First-principles data

HSE06 on r²SCAN geometries run on amorphous InGaZnO4 (cooled at 3 K/ps), O vacancy (charge +1; the missing O was bonded to 2 In, 1 Ga and 1 Zn; nearest metals Ga at 1.5 Å, Zn at 2.0 Å, In at 2.1 Å, In at 2.6 Å and Zn at 3.3 Å) (remark: not checked against measurements; a learned potential made the glass; this form is never the stable one in HSE06) finished: rms EPR linewidth ΔB_rms (whole pattern, In, Ga and H hyperfine structure) = 46.9 mT, standard deviation of the full EPR spectrum due to In, Ga and H hyperfine splittings excluding the largest-contributing nucleus = 13.9 mT, spin participation ratio (as a fraction of a cell of about 170 atoms) = 0.049